- gaseous PhPO3H2⁺, doublet, cation of: phenylphosphonic acid: ωB97X-D3(BJ) spin population on each OH group (Hirshfeld) 0.00, Hirshfeld atomic spin population of phosphorus 0.00, Hirshfeld spin population on the O atom not bonded to H 0.00, Hirshfeld spin population on the C atom not bonded to H 0.01, lowest Hirshfeld group spin population ρs(CH) 0.01, highest CH group spin population (Hirshfeld) 0.36